Simulation summary

compound	case	theory	remark	silicon-chlorine distance in the activated complex (bond being broken) [Å]	imaginary frequency of the transition state (magnitude, rigid slab) [cm^-1]	Bader charge on the adsorbate in the transition state (net) [e]	change in forward activation energy on including zero-point energy [eV]
dissociation of adsorbed SiCl4 into adsorbed SiCl3 and adsorbed Cl on the Si-terminated (011) surface of IrSi (b < a < c setting) precovered with 10.2 P per nm²	1.57 nm² cell	rev-vdW-DF2	DFT didn't follow the whole path	2.60	70	-0.13	-0.02
cyclo[C(CH2CH3)(SiCl3)CHCHCHCH]* → cyclo[C(CH2CH3)(SiCl2)CHCHCHCH]* + Cl* on the Ni/Si-terminated NiSi(010) surface (axes b < a < c)	-	rev-vdW-DF2	-	2.35	112	-1.56	-0.05